TaIr2 (space group Fd-3m) / HSE06 (remark: without LO-TO splitting) / top zone-centre optical mode 292 1/cm
MgPt2 (space group Pnma, No. 62) / PBEsol (remark: without LO-TO splitting) / top zone-centre optical mode 309 1/cm
W2MnPd9 (space group P4/mmm, No. 123) / PBEsol (remark: without LO-TO splitting) / top zone-centre optical mode 221 1/cm
Pt3CuZn4 (space group Cmcm, No. 63) / PET-OMat-S (machine-learned potential) (remark: without LO-TO splitting) / top zone-centre optical mode 215 1/cm